Calculated properties

At the DFT-LDA level, Hf2Nb2TaTi3C8 in P1 (remark: doubtful: it includes the strain energy of another functional's geometry) shows a mixing energy relative to HfNbTi2C4 and HfNbTa2C4 in the C2/m structure of -13.04 meV/atom.